Calculated properties

Sc2AuAs (Cmcm) by DFT (r2SCAN) → states at Fermi level with spin-orbit coupling 0.40 per eV per atom